{"compound": "wolframite-type indium orthovanadate", "system": "+1.5% biaxial strain in the (100) plane, other dimensions held", "method": "PBEsol", "theoretical direct band gap [eV]": 1.599}
{"compound": "Cs2TlCl3", "space_group": "Immm", "system": "+1.5% biaxial strain in the (001) plane", "method": "LDA", "atomic volume [A^3/atom]": 36}